We ran r²SCAN+rVV10 on a neutral vacant magnesium site in rutile MgF$_2$ (Mg-rich limit, 24-atom supercell) (remark: doubtful: it includes the strain energy of another functional's geometry) and found that its E$_f$ is 14.07 eV.